Q: What does r2SCAN meta-GGA give for LiCeCu<sub>2</sub>P<sub>2</sub>(11-20) surface (P-3m1) (4.0 Å thick)?
A: The E<sub>vac</sub> − E<sub>CBM</sub> is 2.97 eV.

Task: estimate the HSE06+D3(BJ) result for the point defect F<sub>O</sub> (site 1 of 4) in CdSn<sub>3</sub>O<sub>4</sub> (P2<sub>1</sub>/m) (1 out of 16) (remark: doubtful: it includes the strain energy of another functional's geometry).
Answer: energy of substitution -1.27 eV

Task: estimate the HSE06 hybrid DFT result for Mg<sub>5</sub>Rh<sub>6</sub>Bi(0 1 0) surface (Cmmm) (13.2 Å thick) (remark: doubtful: it includes the strain energy of another functional's geometry).
Answer: surface energy 1.76 J m⁻²

Task: estimate the WC result for a neutral Sn interstitial in Sn2SiGeO8 (C2) (24-atom cell, from the pure elements) (remark: doubtful: it includes the strain energy of another functional's geometry).
Answer: energy of formation -0.07 eV